First-principles data

| Formula | Symmetry | Case | Method | Remark | Result |
|---|---|---|---|---|---|
| alpha-magnesium antimonide | - | +1% (11-20) biaxial strain | GGA-PBEsol | without LO-TO splitting | ω_max(Γ) 243 cm-1 |
| tetragonal ordered Sn0.25Si0.75O2 | P-4 | lattice parameters set to GeSi3O8 values | PBE0 | - | calculated smallest valence-to-conduction band gap at the same k-point 6.656 eV |